Simulation summary

crystal & case & functional & remark & z coordinate relative to the highest non-hydrogen atom of the slab without adsorbate [Å] \\
\hline
hydroxylated ($\bar{1}$11) surface of monoclinic HfO$_{2}$ with 2.3 terminal and 2.3 bridging OH groups per nm² & Cl atom (bonded to Nb; Cl-Nb 2.32 Å; one of 2 alike) of intact adsorbed NbCl5, areal coverage of 0.76 per square nanometer & r2SCAN+rVV10 & a bond of the surface opens & 1.7 \\